Computed values

DFT (PBEsol) run on Ag7Mg (space group P-6m2, hexagonal), at the lattice parameters of Li7Mg finished: mean NN distance = 3.026 Å, Ag-site bond length averaged over the 12 nearest neighbours = 3.058 Å
DFT (r2SCAN) run on Pb3HfNb2O9 (space group Cmmm), +2.4% biaxial strain in the (001) plane, other dimensions held finished: mean NN distance = 2.227 Å, shortest bond length from Hf to its first coordination sphere = 2.038 Å, distance from Hf to its farthest first-shell neighbor = 2.115 Å
DFT (PBE) run on ordered Cs0.25K0.75Cl (space group Pm-3m, cubic), +1.6% biaxial strain in (001), no Poisson relaxation finished: mean NN distance = 3.308 Å, shortest bond length from Cl to its first coordination sphere = 3.308 Å, distance from Cl to its farthest first-shell neighbor = 3.360 Å
DFT (PBE) run on MnFe2Ni9 (space group P-3m1, trigonal), +4.5% biaxial strain in (0001), no Poisson relaxation finished: mean NN distance = 2.536 Å, shortest bond length from Fe to its first coordination sphere = 2.536 Å, distance from Fe to its farthest first-shell neighbor = 2.624 Å
PBE+D3(BJ) run on MoSeTe (space group P-6m2, hexagonal), -2.25% biaxial strain in (0001), no Poisson relaxation finished: mean NN distance = 2.610 Å, shortest bond length from Se to its first coordination sphere = 2.533 Å, distance from Se to its farthest first-shell neighbor = 2.533 Å
DFT (PBEsol) run on Ti3Co3Ge2Si (space group P-6), +1.5% biaxial strain in the (10-10) plane, other dimensions held finished: mean NN distance = 2.420 Å, shortest bond length from Si to its first coordination sphere = 2.303 Å, distance from Si to its farthest first-shell neighbor = 2.594 Å
DFT (PBEsol) run on LaLuAl2O6 (space group I-42m, tetragonal), +2% biaxial strain in (001), no Poisson relaxation finished: mean NN distance = 2.001 Å, shortest bond length from Lu to its first coordination sphere = 2.269 Å, distance from Lu to its farthest first-shell neighbor = 2.269 Å
DFT (PBE) run on Ga3AlPSb3 (space group Cm, monoclinic), +1.2% [100]/[010] shear strain finished: mean NN distance = 2.538 Å, shortest bond length from Al to its first coordination sphere = 2.416 Å, distance from Al to its farthest first-shell neighbor = 2.704 Å
DFT (r2SCAN) run on TaMo3S8, two-dimensional structure, at the lattice parameters of TaMo3Se8 finished: mean NN distance = 2.445 Å, vertical height h between the lowest and highest atoms = 3.029 Å, S-site bond length averaged over the 3 nearest neighbours = 2.455 Å
DFT (PBEsol) run on SrCaPb2O6 (space group P4/mmm, tetragonal), at the lattice parameters of SrCaZr2O6 finished: mean NN distance = 2.222 Å, Pb-site bond length averaged over the 6 nearest neighbours = 2.057 Å
DFT (PBEsol) run on TaZn2 (space group Fd-3m, cubic), at the lattice parameters of HfZn2 finished: mean NN distance = 2.704 Å, Ta-site bond length averaged over the 16 nearest neighbours = 3.031 Å
DFT (PBEsol) run on PbS2O5 (space group P21/c, monoclinic), at the lattice parameters of PbSe2O5 finished: mean NN distance = 1.658 Å, S-site bond length averaged over the 3 nearest neighbours = 1.585 Å
DFT (PBE) run on LiRh (space group P-6m2, hexagonal), at the lattice parameters of LiPt finished: mean NN distance = 2.642 Å, Rh-site bond length averaged over the 12 nearest neighbours = 2.701 Å
DFT (PBEsol) run on AlTaO4 (space group Pbcn, orthorhombic), +1.6% biaxial strain in (010), no Poisson relaxation finished: mean NN distance = 1.914 Å, shortest bond length from Al to its first coordination sphere = 1.911 Å, distance from Al to its farthest first-shell neighbor = 1.935 Å
DFT (r2SCAN) run on ordered Sn0.2Ge0.1Si0.7 (space group Imm2, orthorhombic), +1.5% [001]/[100] shear strain finished: mean NN distance = 2.422 Å, shortest bond length from Si to its first coordination sphere = 2.380 Å, distance from Si to its farthest first-shell neighbor = 2.562 Å
DFT (PBEsol) run on InGa4P2Sb3 (space group R3m, rhombohedral), +1.5% biaxial strain in (0001), no Poisson relaxation finished: mean NN distance = 2.512 Å, shortest bond length from In to its first coordination sphere = 2.592 Å, distance from In to its farthest first-shell neighbor = 2.838 Å
DFT (PBEsol) run on ordered GaP0.75Sb0.25 (space group R3m, rhombohedral), at the lattice parameters of In4P3Sb finished: mean NN distance = 2.544 Å, Ga-site bond length averaged over the 4 nearest neighbours = 2.618 Å
DFT (PBE) run on CoGe2NiSi4 (space group Pm, monoclinic), at the lattice parameters of CoPt2NiSi4 finished: mean NN distance = 2.264 Å, Ge-site bond length averaged over the 10 nearest neighbours = 2.740 Å
DFT (r2SCAN) run on WMoIrPt (space group Pmm2, orthorhombic), +2% [001] uniaxial strain, lateral dimensions fixed finished: mean NN distance = 2.747 Å, shortest bond length from Mo to its first coordination sphere = 2.741 Å, distance from Mo to its farthest first-shell neighbor = 2.851 Å
DFT (PBE) run on Nb2NiS5, two-dimensional structure finished: mean NN distance = 2.347 Å, vertical height h between the lowest and highest atoms = 4.051 Å, lattice parameter along the a axis = 3.403 Å, unit cell dimension b = 15.22 Å, Nb-site bond length averaged over the 8 nearest neighbours = 2.561 Å
DFT (PBEsol) run on LaY3N4 (space group Cmmm), +2% biaxial strain in the (001) plane, other dimensions held finished: mean NN distance = 2.488 Å, shortest bond length from N to its first coordination sphere = 2.451 Å, distance from N to its farthest first-shell neighbor = 2.571 Å
DFT (PBEsol) run on WSSe, two-dimensional structure, biaxially strained in plane by -2% finished: mean NN distance = 2.431 Å, vertical height h between the lowest and highest atoms = 3.293 Å, shortest bond length from W to its first coordination sphere = 2.392 Å, distance from W to its farthest first-shell neighbor = 2.509 Å
DFT (PBEsol) run on ordered Ge0.5Sn0.5Se2, two-dimensional structure, at the lattice parameters of ZrSnSe4 finished: mean NN distance = 2.620 Å, vertical height h between the lowest and highest atoms = 3.065 Å, Ge-site bond length averaged over the 6 nearest neighbours = 2.603 Å
DFT (PBEsol) run on W2Ti2Si3Ge (space group Pmm2), +2% biaxial strain in the (010) plane, other dimensions held finished: mean NN distance = 2.619 Å, shortest bond length from Ti to its first coordination sphere = 2.624 Å, distance from Ti to its farthest first-shell neighbor = 3.102 Å